{"compound": "NbGaO4", "space_group": "C2/m", "method": "r²SCAN", "energy offset between the first and second valence bands [eV]": 0.01}
{"compound": "LiAuP2", "space_group": "Cc", "method": "r²SCAN", "energy offset between the first and second valence bands [eV]": 0.37}
{"compound": "C6H5AlO6P2", "space_group": "P21/c", "method": "r²SCAN+rVV10", "energy offset between the first and second valence bands [eV]": 0.00}
{"compound": "ScOF", "space_group": "Pnma", "method": "r²SCAN", "energy offset between the first and second valence bands [eV]": 0.09}
{"compound": "V2Sr3S8", "space_group": "R-3m", "method": "r²SCAN", "energy offset between the first and second valence bands [eV]": 0.18}
{"compound": "NdOCl", "space_group": "P4/nmm", "method": "r²SCAN", "energy offset between the first and second valence bands [eV]": 0.00}
{"compound": "CdHfP2O8", "space_group": "C2/m", "method": "r²SCAN", "energy offset between the first and second valence bands [eV]": 0.24}
{"compound": "α-Mg2V2O7", "space_group": "P21/c", "method": "r²SCAN", "energy offset between the first and second valence bands [eV]": 0.00}
{"compound": "K3Na(SeO3)2", "space_group": "P-3m1", "method": "r²SCAN", "energy offset between the first and second valence bands [eV]": 0.13}
{"compound": "TlRbF4", "space_group": "Pbcm", "method": "r²SCAN", "energy offset between the first and second valence bands [eV]": 0.00}
{"compound": "SnInCuSe4", "space_group": "Imma", "method": "r²SCAN+rVV10", "energy offset between the first and second valence bands [eV]": 0.02}
{"compound": "Na3PtRh3O8", "space_group": "R-3m", "method": "r²SCAN", "energy offset between the first and second valence bands [eV]": 0.15}
{"compound": "C16H11OCl", "space_group": "P1", "method": "r²SCAN+rVV10", "energy offset between the first and second valence bands [eV]": 0.27}
{"compound": "Ba3AsP", "space_group": "P21/c", "method": "r²SCAN+rVV10", "energy offset between the first and second valence bands [eV]": 0.03}
{"compound": "CaTlSeI", "space_group": "R3m", "method": "r²SCAN+rVV10", "energy offset between the first and second valence bands [eV]": 0.70}
{"compound": "RbVO(SO4)2", "space_group": "P212121", "method": "r²SCAN", "energy offset between the first and second valence bands [eV]": 0.00}